Computed values

Compound, Method, Remark, κAF at 100 K [W/(m·K)], κAF at 150 K [W/(m·K)], κAF at 200 K [W/(m·K)], κAF at 250 K [W/(m·K)], κAF at 400 K [W/(m·K)], κAF at 500 K [W/(m·K)]
glassy Ga19As36Se45, r2SCAN+rVV10, a learned potential made the glass; this method failed its lab check; its conductivities tend to be low, 0.156, 0.169, 0.174, 0.177, 0.180, 0.180